substitutional N on an O site near the amorphous SiO2/amorphous InGaZnO4 interface, 0.8 Å into the amorphous InGaZnO4 from interface 1, at a site bonded to 1 Ga + 1 In + 1 Si by TASK (remark: one site in one model; a metastable level in HSE06; the glass itself may hold the carrier; includes a wider rearrangement of the stack; the same calculation in HSE06 missed its lab check) → transition level above valence band of amorphous InGaZnO4 (+1/0) 0.54 eV
V_O–Se complex near the a-Al2O3/a-InGaZnO4 interface, 0.2 Å into the amorphous InGaZnO4 from interface 1 by HSE06 (remark: one site in one model; a metastable level; the passivant doesn't stay bonded at the defect; includes a wider rearrangement of the stack; an unsure charge correction; its depth differs with its charge; this method missed its lab check) → transition level above valence band of amorphous InGaZnO4 (+6/+5) 1.41 eV